Simulation summary

Within r²SCAN, Zn diffusion along the (11-22)[1-100] symmetric tilt grain boundary in hcp Ru (remark: this method missed its lab check) is found to have a Zn–V pair migration energy along [1-100] (Ru sites) of 1.88 eV and a Zn–V pair migration energy along [11-2-3] (Ru sites) of 1.40 eV.
Within PBEsol on HSE06 geometries, Nb at the Ga position in 3C-GaP (charge +1, spin 1/2, about D2d symmetry, nucleus: P with 4 Ga at 2.35 to 2.37 Å, 5.94 Å from the atom with the most spin, mean of 4 alike) is found to have a spin density integrated over the atom's Voronoi cell of -0.002 electrons.
The band of the antisymmetric Si-O stretch of O bonded to two Si (one mode per cell) at the reacting site after the step O-H* + SiMe3(OMe) → O-SiMe2(OMe)* + CH4 on OH-terminated α-cristobalite SiO<sub>2</sub>(101) with 4.9 single Si-OH groups per nm² (slab model with a cell area of 1.6 nm²) was studied in GGA-PBEsol (remark: not checked against measurements; the product may have lower forms; rough, from few k-points), where its IR band intensity per simulation cell (sum over both field directions parallel to the surface) equals 130 km/mol.
Within r²SCAN ΔSCF on r²SCAN+rVV10 geometries, an O atom (in C5H7O2; bonded to C, and to 2 Zn of the surface) of reacted acetylacetone (enol) (split into C5H7O2 (on Zn) and H (on O)) on fluorinated wurtzite ZnO(10-10), with 11.9 F per nm² (coverage 0.75 per nm²) (remark: not checked against measurements; the surface is metastable, as it has a lower form; other products may be lower) is found to have an O 1s binding energy minus that of O bonded to C in gaseous acetylacetone of 0.89 eV, an initial-state part of the O 1s shift (relative to O bonded to C in gaseous Hacac) of 2.28 eV and a final-state relaxation contribution to the O 1s core-level shift, referenced to O bonded to C in the free Hacac molecule of -1.39 eV.